First-principles data

compound & space group & system & method & result \\
\hline
PtZn3 & I4/mmm, No. 139 & - & PET-OMat-S (machine-learned potential) & elastic constant C44 67.06 GPa; Poisson's ratio (Hill average) 0.350 \\
LiIrNiGa & F-43m & - & DFT-PBEsol & elastic constant C44 103.2 GPa; Poisson's ratio (Hill average) 0.315; longitudinal speed of sound in a polycrystal 4.923 km/s; transverse speed of sound in a polycrystal 2.557 km/s; elastic Debye temperature 370.7 K \\
VMn3Pd12 & P4/mmm, No. 123 & - & SevenNet-0 (machine-learned potential) & elastic constant C44 64.87 GPa; Poisson's ratio (Hill average) 0.337; longitudinal speed of sound in a polycrystal 4.088 km/s; transverse speed of sound in a polycrystal 2.028 km/s; elastic Debye temperature 273.7 K \\
ordered Hf0.2Ti0.8N & I4/mmm, No. 139 & - & PET-MAD-S 1.6 (machine-learned potential) & elastic constant C44 111.2 GPa; Poisson's ratio (Hill average) 0.249; longitudinal speed of sound in a polycrystal 7.767 km/s; transverse speed of sound in a polycrystal 4.492 km/s; elastic Debye temperature 687.9 K \\
In6N4PAs & P3m1, No. 156 & - & PET-OMAD-S (machine-learned potential) & elastic constant C44 26.69 GPa; Poisson's ratio (Hill average) 0.348; Vickers hardness (empirical estimate) 4.686 GPa; longitudinal speed of sound in a polycrystal 4.611 km/s; transverse speed of sound in a polycrystal 2.226 km/s; elastic Debye temperature 280.2 K \\
Co4RhNi & P-6m2 & - & DFT-PBEsol & elastic constant C44 99.00 GPa; Poisson's ratio (Hill average) 0.291; longitudinal speed of sound in a polycrystal 6.333 km/s; transverse speed of sound in a polycrystal 3.437 km/s; elastic Debye temperature 511.6 K \\
Hf2PtNiSi2 & R3m, No. 160 & - & PET-OMat-S (machine-learned potential) & elastic constant C44 79.77 GPa; Poisson's ratio (Hill average) 0.282; longitudinal speed of sound in a polycrystal 4.995 km/s; transverse speed of sound in a polycrystal 2.753 km/s; elastic Debye temperature 352.2 K \\
Nb4CrMoB4 & P4/m, No. 83 & - & MACE-MPA-0 (machine-learned potential) & elastic constant C44 190.7 GPa; Poisson's ratio (Hill average) 0.262; longitudinal speed of sound in a polycrystal 8.174 km/s; transverse speed of sound in a polycrystal 4.645 km/s; elastic Debye temperature 673.1 K \\
Cd6Ni & R-3, No. 148 & - & SevenNet-l3i5 (machine-learned potential) & elastic constant C44 5.41 GPa; Poisson's ratio (Hill average) 0.456; longitudinal speed of sound in a polycrystal 2.723 km/s; transverse speed of sound in a polycrystal 0.773 km/s; elastic Debye temperature 96.42 K \\
Mg2IrCuO6 & R3 & - & PET-OMat-S (machine-learned potential) & elastic constant C44 48.56 GPa; Poisson's ratio (Hill average) 0.333; longitudinal speed of sound in a polycrystal 5.785 km/s; transverse speed of sound in a polycrystal 2.893 km/s; elastic Debye temperature 440.3 K \\
RuCo5Cu2 & P-6m2, No. 187 & - & MACE-MPA-0 (machine-learned potential) & elastic constant C44 65.82 GPa; Poisson's ratio (Hill average) 0.319; longitudinal speed of sound in a polycrystal 5.679 km/s; transverse speed of sound in a polycrystal 2.927 km/s; elastic Debye temperature 430.2 K \\
BeCd6Te7 & R3, No. 146 & - & PET-OMAD-S+D3(BJ) (machine-learned potential) & elastic constant C44 12.78 GPa; Poisson's ratio (Hill average) 0.358; longitudinal speed of sound in a polycrystal 3.324 km/s; transverse speed of sound in a polycrystal 1.564 km/s; elastic Debye temperature 167.0 K \\
ScMn2 & Fd-3m, No. 227 & keeping the ScOs2 lattice & DFT-PBEsol & elastic constant C44 45.89 GPa; largest spin moment on one atom 0.628 μB; Poisson's ratio (Hill average) 0.255; longitudinal speed of sound in a polycrystal 4.291 km/s; transverse speed of sound in a polycrystal 2.462 km/s; elastic Debye temperature 321.0 K \\
RbK4AuAs2 & R-3m & - & MACE-MPA-0 (machine-learned potential) & elastic constant C44 2.83 GPa; Poisson's ratio (Hill average) 0.342; longitudinal speed of sound in a polycrystal 2.592 km/s; transverse speed of sound in a polycrystal 1.270 km/s; elastic Debye temperature 132.2 K \\
InAlPSb & P3m1 & - & SevenNet-0 (machine-learned potential) & elastic constant C44 14.62 GPa; Poisson's ratio (Hill average) 0.339; Vickers hardness (empirical estimate) 2.739 GPa; longitudinal speed of sound in a polycrystal 4.158 km/s; transverse speed of sound in a polycrystal 2.055 km/s; elastic Debye temperature 224.9 K \\
FePt3Ni12 & P4/mmm & - & MACE-MPA-0 (machine-learned potential) & elastic constant C44 126.5 GPa; Poisson's ratio (Hill average) 0.308; longitudinal speed of sound in a polycrystal 5.381 km/s; transverse speed of sound in a polycrystal 2.834 km/s; elastic Debye temperature 412.4 K \\